LaY3Ag2 [P4/mmm, No. 123] (+1.2% uniaxial strain along [110]) was studied in DFT-HSE06, where its cell volume per atom equals 28.5 A^3/atom.